{"compound": "Σ33 (714)[11-2] symmetric tilt grain boundary in fcc Ir", "method": "r²SCAN", "d_min(Ir-Ir) [Å]": 2.39}